First-principles data

When Bi-doped Si(001) with +3% applied strain in Br ambient (Δμ_Br = −0.4 eV) is calculated with LDA, the excess surface free energy per unit area is 0.627 J/m2, the clearing potential Δμ_clear is -1.14 eV, the average surface stress is 0.323 N/m, the absolute chemical potential offset from the nearest phase boundary is 0.73 eV and the energy of the segregated relative to the unsegregated state is -1.31 eV.